Calculations on the step in which adsorbed WF6 and adsorbed Al react to give adsorbed WF5 and adsorbed AlF on W(110) with rev-vdW-DF2 (remark: the saddle is only one stage's, and another may be higher; DFT didn't follow the whole path) yield a W–F distance in the transition state, breaking bond of 1.93 Å, a forming F-Al bond distance at the TS of 2.48 Å, a magnitude of the imaginary vibrational wavenumber at the saddle point, slab kept rigid of 46 cm⁻¹, a net Bader charge of the adsorbate at the transition state of -0.09 e and a zero-point vibrational energy correction to the forward reaction barrier of -0.01 eV.